First-principles data

When S on As's site with added H near the interface of Al2O3 on As-terminated In0.5Ga0.5As(001) (4.0 Å into the In0.5Ga0.5As from interface 1, the upper As-terminated (001) face of In0.5Ga0.5As against Al2O3) is calculated with r2SCAN meta-GGA (remark: one site in one model; one charge is only metastable; its depth differs with its charge; the same calculation in HSE06 missed its lab check), the defect transition level (+2/+1) above E_V of In₀.₅Ga₀.₅As is 0.47 eV and the defect transition level (+2/0) above E_V of In₀.₅Ga₀.₅As is -0.05 eV.